First-principles data

Formula, Case, Theory, Remark, Result
"MgCp2 adsorbed on Ge(100)-(2×1), with one OH and one H on each dimer, and every OH on the same side of the row", "coverage 0.78 per nm², intact", r²SCAN+rVV10, "partly dissociated, with a bond stretched by over 18%", deformation energy of the surface 0.52 eV; deformation energy of the adsorbate 1.61 eV; interaction energy of the deformed adsorbate and surface -3.12 eV; nonlocal dispersion term of the adsorption energy -0.61 eV
N2 adsorbate on a clean wurtzite ZnO(10-10) slab, "coverage 0.75 per nm², intact", r²SCAN+rVV10, -, deformation energy of the surface 0.03 eV; deformation energy of the adsorbate 0.00 eV; interaction energy of the deformed adsorbate and surface -0.34 eV; nonlocal dispersion term of the adsorption energy -0.11 eV; zero-point energy change on adsorption 0.03 eV; highest harmonic wavenumber of the adsorbate 2430 cm-1
"Mo(CO)6 adsorbed on GaN(0001), with NH2 on three in four of the top Ga atoms and NH3 on the rest", "coverage 0.95 per nm², intact", r²SCAN+rVV10, the slab has an unscreened polarization field, deformation energy of the surface 0.01 eV; deformation energy of the adsorbate 0.01 eV; interaction energy of the deformed adsorbate and surface -0.49 eV; nonlocal dispersion term of the adsorption energy -0.34 eV